In2Ga6P6AsSb (Cm) | MACE-MPA-0 (machine-learned potential) | formation energy per atom: -0.30 eV/atom
ReCoB (Pnma), (100) face, 5.6 Å film | GGA-PBEsol | calculated Eg: 0.00 eV